a-InGaZnO (In:Ga:Zn = 5:1:3), O atom (of a hydroxyl; neighbours In at 2.21 Å (which has 6 O), In at 2.25 Å (5 O), In at 2.37 Å (6 O); H at 1.000 Å; 1.0 Å from the defect) at interstitial H (charge +1; as a hydroxyl; nearest metals Zn at 2.3 Å, In at 2.6 Å, In at 2.7 Å, In at 2.8 Å and In at 2.9 Å) by LAK with a full core hole on r²SCAN geometries (remark: such values missed their lab check; a learned potential made the glass) -> O K-edge NEXAFS onset shift referenced to the same atom without the defect 1.51 eV, ΔE$_{centroid}$ (O K-edge XAS, relative to the same atom without the defect) 1.20 eV
low-density amorphous structure of InGaZnO$_{4}$ at 5.53 grams per cubic centimetre, Ga atom (bonded to 4 O; 3.64 Å from the defect) at an O vacancy holding two H (charge +2; as one H on metal and a hydroxyl; the missing O was bonded to 2 In and 2 Zn; nearest metals In at 1.9 Å, In at 2.1 Å, Zn at 2.4 Å, Zn at 3.1 Å and Ga at 3.6 Å) by HSE06 on r²SCAN geometries (remark: such values missed their lab check; a learned potential made the glass) -> ⁷¹Ga quadrupole coupling C_Q (eQV_zz/h) -25.3 MHz
atomic N on the ferromagnetic Co(0001) surface, 2.1 N atoms/nm², most stable site by rev-vdW-DF2 (remark: this method missed its lab check on pure metals) -> nitrogen adsorption energy ΔE$_{ads}$ referenced to NH$_{3}$(g) − 3/2 H$_{2}$(g) (negative values are exothermic) 0.31 eV
SiOCH, modeled as methylated amorphous SiO$_{2}$ with 2.8 Si-CH$_{3}$ and 1.4 OH per nm², reaction O-H* + MoO2Cl2 → O-MoO2Cl* + HCl at a full inhibitor layer of trimethoxy(propyl)silane (bound by Si(nPr)(OMe)3 + H* → SiC5H13O2* + CH4O; 0.7 per nm²), 1.45 nm² cell, gas at 10 Pa by transition-state theory on ωB97M-V//r²SCAN+rVV10 (remark: not checked against measurements; one patch of a glass that a learned potential made; the slab may have a lower form; with estimated vibrations) -> E$_{a}$(from adsorbed state, 400 °C) in the Arrhenius rate law 1.24 eV, decadic logarithm of the rate coefficient in s⁻¹ for reaction out of the adsorbed state at 400 °C 3.9, log10(k_−1/s⁻¹) for the reverse step at 400 °C 7.2, log10 of the reaction probability per impingement at T = 400 °C -10.1
CH$_{2}$C(CH)O adsorbed on the Ir (111) facet by rev-vdW-DF2 -> d(C_ads–Ir_surf), shortest 2.07 Å, max. C-H bond length (adsorbate) 1.11 Å, intra-adsorbate C–C bond length 1.51 Å, C–O bond length in the adsorbate 1.22 Å
amorphous indium gallium oxide with an atomic In:Ga ratio of 3:1, In atom (bonded to 5 O; 3.92 Å from the defect) at an O vacancy holding two H (charge 0; as two H on metals; the missing O was bonded to 2 In and 2 Ga; nearest metals Ga at 2.1 Å, In at 2.1 Å, Ga at 2.2 Å, In at 2.5 Å and Ga at 3.3 Å) by r2SCAN (remark: such values missed their lab check, which had only other elements; a learned potential made the glass) -> ¹¹⁵In nuclear quadrupole coupling constant (C_Q) -298 MHz, EFG asymmetry parameter η 0.58
gas-phase dissociative ionization e⁻ + toluene → Ph⁺ + CH3 + 2 e⁻ by ωB97M-V//ωB97X-D3(BJ) -> 0 K thermochemical threshold energy 12.50 eV
Gd-doped m-HfO$_{2}$ (P21/c), 12.5 cat% Gd, with 3.12% compensating O vacancies, stress-free, one quasi-random Hf28Gd4O62 cell by r²SCAN+rVV10 -> mean atomic charge of Gd from Bader analysis 2.20 e, mean atomic charge of Hf from Bader analysis 2.71 e, mean atomic charge of O from Bader analysis -1.37 e
single Ca atom on freestanding 1H-TaS$_{2}$ monolayer with an S divacancy formed by removing the top and bottom S atoms of one column by rev-vdW-DF2 (remark: the same calculation in r2SCAN+rVV10 missed its lab check; a lower state that displaces an atom of the sheet isn't counted) -> E$_{ads}$ at the most favorable site, referenced to the isolated atom, positive for binding 4.36 eV, energy change on moving one Ca atom from the bulk to its most stable site -2.49 eV, most favourable site energy, adatom on the perfect sheet taken as zero 0.45 eV
MoSi2-type Zr2Pd [I4/mmm], r2SCAN structure by r²SCAN + Boltzmann transport with a constant mean free path (remark: this method missed its lab check) -> single-band carrier concentration at 295 K from the absolute value of the mean R$_{H}$ 4.56 ×10²² cm⁻³, Hall mobility per nm of mean free path at 295 K 1.07 cm²/Vs
interstitial H near the interface of amorphous Al2O3 on amorphous In3GaZn2O8, 0.5 Å into the amorphous In3GaZn2O8 from interface 1, bonded to 1 O at charge +1, bonded to 1 Ga + 1 Zn at charge -1 by r2SCAN (remark: one site in one model; one charge is only metastable; the same calculation in HSE06 missed its lab check) -> ε(+1/0) − E$_{VBM}$, a-In$_{3}$GaZn$_{2}$O$_{8}$ 4.67 eV, ε(+1/-1) − E$_{VBM}$, a-In$_{3}$GaZn$_{2}$O$_{8}$ 2.94 eV, ε(0/-1) − E$_{VBM}$, a-In$_{3}$GaZn$_{2}$O$_{8}$ 1.20 eV
Σ59 (7-13)[11-2] symmetric tilt grain boundary in diamond-cubic C by PBEsol (remark: not checked against measurements; the cut leaves faces that lie above the crystal's plain ones) -> ideal work of separation 7.48 J/m2
hydroxylated m-HfO$_{2}$(001) at a bridging OH coverage of 7.6 nm⁻², surface Hf atom (bonded to 6 O, and to O of the adsorbate; 1.0 Å below the adsorbate-free surface's top heavy atom) beside reacted acetylacetone (enol) (split into C5H7O2 (on Hf) and H (on O)), coverage 0.95 per nm² by HSE06 ΔSCF on r²SCAN+rVV10 geometries (remark: its lab check passed, but had no case like this; other products may be lower; less sure for a transition metal in a compound) -> ΔBE(Hf 4f7/2) vs. the substrate peak 0.37 eV
Si substituting for Cu at the metastable form of the coincidence interface of Al-terminated θ-CuAl2(001) with Ta-terminated WC-type TaN(0001), one solute atom per 1.08 nm², matched at 3:15 surface cells, rotated by 15°, TaN strained by 0.1% and -3.7% by r2SCAN (remark: not checked against measurements; an idealized interface, with no sites tried inside the TaN; the clean interface may be only metastable) -> min E$_{seg}$ vs. substitutional solute in bulk CuAl$_{2}$ (E$_{seg}$ < 0: segregation favored) -1.27 eV
layered hexagonal (held flat) AlN with Be on 4.17% of the cation sites and Hf on 4.17% of the cation sites, stress-free, one quasi-random Al44Be2Hf2N48 cell by r2SCAN (remark: not checked against measurements) -> a-axis lattice parameter 3.298 Å, cell length c 4.185 Å
Pca2₁ Hf$_{0.75}$Zr$_{0.25}$O$_{2}$ with an uncompensated oxygen-vacancy concentration of 3.12% of the O sublattice, stress-free, one quasi-random Hf24Zr8O62 cell by r²SCAN+rVV10 -> density (ρ) 9.394 g/cm3, effective phonon frequency of the polar modes 314 cm^-1